First-principles data

Task: estimate the scalar-relativistic r²SCAN result for an isolated neutral Co–Cs atom pair (lowest state found, V(r)/(Z_1Z_2e²/4πε_0r)) (remark: not checked against measurements).
Answer: Coulomb screening function at an internuclear distance of 0.7 Å 0.0225, Coulomb screening function at an internuclear distance of 0.8 Å 0.0155 and Coulomb screening function at an internuclear distance of 0.9 Å 0.0105

Q: What does r²SCAN+rVV10 give for the reaction H(g) + Cl* → HCl(g) (abstraction by a radical) at a surface Si atom on Cl-covered Si₀.₅Ge₀.₅(001)-2×1, coherently strained to Si (−2.0% in-plane strain) (2.36 nm² supercell) (remark: one random arrangement of the alloy)?
A: The d(H–Cl) at the TS (bond formed) is 1.68 Å, the TS bond length of the Si–Cl bond that is cleaved is 2.20 Å and the lower bound on the magnitude of the imaginary frequency at the transition state is 690 cm^-1.

Q: What does ωB97M(2)//PBE0-D3(BJ) give for the gas-phase reaction Mg(acac)2(NCMe) → Mg(acac)2 + MeCN (NCMe: acetonitrile, acac: acetylacetonato) (remark: not checked against measurements)?
A: The bond dissociation enthalpy at 298 K is 28.8 kJ/mol.

Q: What does HSE06 on r²SCAN geometries give for an O atom (bonded to 3 In; to 3 In and 1 Ga without the defect; 2.68 Å from the defect) at an O vacancy (charge +2; the missing O was bonded to 4 In; nearest metals In at 2.4 Å, In at 2.5 Å, In at 2.6 Å, In at 3.1 Å and In at 3.2 Å) in amorphous In-Ga oxide (In:Ga = 3:1) (remark: such values missed their lab check; a learned potential made the glass; includes a lasting rearrangement of the glass)?
A: The ¹⁷O QCC (C_Q) is 3.60 MHz.

Q: What does HSE06 on r²SCAN+rVV10 geometries give for a vacancy of Li at the 180° domain wall on (11-20) in R3c LiTaO3 (Y wall, q = -1, defect at rhombohedral fractional coordinates (0.25, 0.25, 0.25) of the non-polar parent, wall area per defect 81 Å²) (remark: not checked against measurements)?
A: The barrier to domain-wall motion in the defect-free reference, same wall area is 0.099 eV.

Q: What does r²SCAN+rVV10 give for polar orthorhombic (Pca21) ZrO₂ with In on 3.12% of the cation sites and Ta on 3.12% of the cation sites (unstressed, disorder represented by a single Zr₃₀InTaO₆₄ quasirandom cell)?
A: The mean Born effective charge on In atoms is 3.73 e, the mean Born effective charge on Zr atoms is 5.38 e, the mean Born effective charge on Ta atoms is 6.31 e and the mean Born effective charge on O atoms is -2.68 e.

Q: What does r²SCAN+rVV10 give for a substrate-free ZrO₂ film with a thickness of 8 cation layers, cut parallel to the (011) plane of the polar Pca21 crystal (polar axis c, in-plane lattice relaxed, with areas as cut, with 1 × (OH⁻ added on the positive face and H⁺ added on the negative face) per 38 Å² cell) (remark: not checked against measurements; sensitive to the arrangement of H; the k-mesh can miss a band edge)?
A: The E_ea relative to the bulk conduction-band edge (positively polarised face) is 2.77 eV and the depth of the bulk conduction band minimum below the vacuum level of the negative polar face is 1.92 eV.

Task: estimate the r²SCAN+rVV10 with HSE06 band edges result for a Sb-on-B substitution in hexagonal boron nitride (chemical potentials referenced to the elemental phases) (remark: not converged with the cell's size; not checked against measurements).
Answer: defect formation energy with E_F halfway between the VBM and CBM 6.57 eV and most stable charge state with the Fermi level at midgap 0.00 e

Q: What does transition-state theory on r²SCAN+rVV10 give for the etch step CH2F2(g) → CH2F (on 1 O and 1 Ti) + F (on 1 Ti) (CH2F2 breaking its C-F bond) on bare (101)-oriented anatase TiO₂ surface (cell area 1.16 nm²) (remark: not checked against measurements)?
A: The log10 of the elementary-step rate per free surface site in s⁻¹ from the gas at p = 1 Torr and T = 25 °C is -11.0, the log10 of the elementary-step rate per free surface site in s⁻¹ from the gas at p = 1 Torr and T = 250 °C is -5.6, the log10 of the elementary-step rate per free surface site in s⁻¹ from the gas at p = 1 Torr and T = 600 °C is -2.6, the log base 10 of the per-second reaction rate constant of the adsorbed species at 25 °C is -9.6, the log base 10 of the per-second reaction rate constant of the adsorbed species at 250 °C is -0.4 and the log base 10 of the per-second reaction rate constant of the adsorbed species at 600 °C is 4.5.

Q: What does DD-PBE0 give for Cl on O's site in amorphous In-Ga-Zn oxide (In:Ga:Zn = 2:2:1) (at an O site originally bonded to Ga at 1.82 Å, Ga at 1.86 Å, Zn at 1.95 Å, Fermi level at the conduction band minimum, against ½Cl2 and ½O2) (remark: a learned potential made the glass; not checked against measurements; one site in one model; includes a lasting rearrangement of the glass)?
A: The E_f (q = -1) is 2.67 eV.

Task: estimate the HSE06 result for N on O's site in amorphous In-Ga oxide (In:Ga = 1:2) (mean over 4 sites with 2 In + 1 Ga around the replaced O) (remark: a learned potential made the glass; not checked against measurements, and a related check on crystals missed).
Answer: (1+/1−) charge transition level above the VBM 1.82 eV

Q: What does transition-state theory on r²SCAN+rVV10 give for the reaction O-H* + MoCl5 → O-MoCl4* + HCl at a full inhibitor layer of butylphosphonic acid (bound by BuPO3H2 + OH* → PC4H10O3* + H2O; 0.7 per nm²) on methylated amorphous SiO₂ with 2.8 × 10¹⁴ Si-CH₃/cm² and 1.4 × 10¹⁴ OH/cm² (SiOCH model) (at a gas pressure of 10 Pa, in a 1.45 nm² simulation cell) (remark: not checked against measurements; one patch of a glass that a learned potential made; the slab may have a lower form; with estimated vibrations)?
A: The log10 of the net turnover frequency in s⁻¹ at 250 °C, neglecting competing reactions is -16.4, the log10 of the net turnover frequency in s⁻¹ at 400 °C, neglecting competing reactions is -12.7 and the log10 of the net turnover frequency in s⁻¹ at 550 °C, neglecting competing reactions is -10.6.

Task: estimate the r²SCAN+rVV10 result for a surface Ti atom (bonded to 4 Si, and to 2 O and Ru of the adsorbate; level with the adsorbate-free surface's top heavy atom) beside reacted RuO4 (split into O3Ru (on Si and Ti) and O (on Si and Ti)) on bare C54-TiSi2(001) (coverage 0.64 per nm²) (remark: the thin slab distorts; the surface is metastable, as it has a lower form; other products may be lower).
Answer: length of the shortest titanium–silicon bond 2.55 Å, maximum Ti–Si bond length 2.83 Å, length of the shortest titanium–oxygen bond to the adsorbate 1.93 Å, longest Ti–O(ads) bond length 2.07 Å and Ti–Ru(ads) bond length 2.52 Å

Task: estimate the PBEsol ΔSCF on r²SCAN+rVV10 geometries result for a Cl atom (bonded to B, and to Rh of the surface; one of 3 alike) of intact adsorbed BCl3 on pristine Rh(111) (adsorbate coverage of 1.01 per nm²) (remark: its lab check passed, but had no case like this; at best metastable, as a reacted form is lower).
Answer: Cl 2p3/2 core-level binding energy relative to E_F (calibrated against one experimental peak) 199.06 eV

Task: estimate the PBEsol result for the band of the antisymmetric N-H stretch of weakly hydrogen-bonded NH2 bonded to Si (5 modes per cell) at the reacting site before the step N-H* + Hf(NMe2)4 → N-Hf(NMe2)3* + HNMe2 on (0001)-oriented β-Si₃N₄ with 6.0 NH₂ and 6.0 NH surface species per nm² (1.5 nm² surface cell) (remark: such values missed their lab check in r2SCAN+rVV10).
Answer: intensity-weighted average harmonic wavenumber 3509 cm^-1

Task: estimate the binary-encounter-Bethe (BEB) theory on Hartree-Fock orbitals with an ωB97M-V threshold result for gaseous AsHMe2 (name: dimethylarsine) (remark: not checked against measurements).
Answer: σ_max (total electron-impact ionization) 10.4 Å² and electron energy at the ionization cross section maximum 66 eV